Computed values

DFT-PBEsol gives intergranular diffusion of nitrogen along the Σ5(310)[001] symmetrical tilt boundary of bcc tungsten (remark: the same calculation in r2SCAN missed its lab check) an energy of the substitutional N above the most stable state of N there of 1.92 eV and an energy of the interstitial N above the most stable state of N there of 0.00 eV. DFT-r2SCAN gives N diffusion along the Σ11 (332)[1-10] symmetric tilt grain boundary in bcc Ta (remark: this method missed its lab check) an energy of the substitutional N above the most stable state of N there of 2.14 eV and an energy of the interstitial N above the most stable state of N there of 0.00 eV. RPBE predicts that N diffusion along the coincidence interface of Cu(111) with β-Si3N4(0001) (matched at 9:1 surface cells, rotated by 0°, Si3N4 strained by -0.3% and -0.3%) (remark: the same calculation in r2SCAN missed its lab check; an idealized interface) has an energy of the substitutional N above the most stable state of N there of 0.48 eV and an energy of the interstitial N above the most stable state of N there of 0.00 eV. DFT-r2SCAN predicts that N diffusion along the Σ3(111)[1-10] symmetric tilt GB in bcc Mo (remark: this method missed its lab check) has an energy of the substitutional N above the most stable state of N there of 1.20 eV and an energy of the interstitial N above the most stable state of N there of 0.00 eV.